Q: What does r2SCAN+rVV10 give for Tl₃Nd₂HoS₆ in #12?
A: The distance between the nearest holmium and sulfur atoms is 2.74 Å, the distance between the nearest neodymium and sulfur atoms is 2.83 Å and the distance between the nearest thallium and sulfur atoms is 3.20 Å.

Q: What does hybrid DFT (HSE06) give for Ag₂AuSb in #123?
A: The calculated Eg (with SOC) is 0.00 eV.

Q: What does DFT (r2SCAN) give for LaAu₄Al₄ in #137?
A: The size of the Al NMR quadrupolar coupling CQ is 3.02 MHz and the highest pure quadrupole resonance frequency of aluminum is 0.902 MHz.

Task: estimate the r2SCAN+rVV10 result for NaAg₂PSe₄ in #121.
Answer: volume 25 Å^3/atom